First-principles data

With rigid-ion Morse (force field), we obtain for monoclinic BaCa4O5 (C2/m, no. 12) a Debye temperature (elastic) of 474.9 K.